r²SCAN+rVV10 predicts that monoclinic Tm₂YIn₃Te₆ [C2/m, monoclinic] has a dNN(Tm–Te) of 3.04 angstrom, a dNN(Y–Te) of 3.08 angstrom and a dNN(In–Te) of 3.36 angstrom.